First-principles data

With MACE-MPA-0+D3(BJ) (machine-learned potential), we obtain for Lu2TaNbO8 [No. 82] (remark: doubtful: the cell and its end members may not have kept one structure) an enthalpy of mixing ΔH_mix from the I41/a end members LuNbO4 and LuTaO4 of -0.175 meV/atom.